Calculated properties

With DFT-LDA, we obtain for ordered Mg₀.₅Zn₀.₅O in P4̄m2 an E_f of -2.2 eV/atom.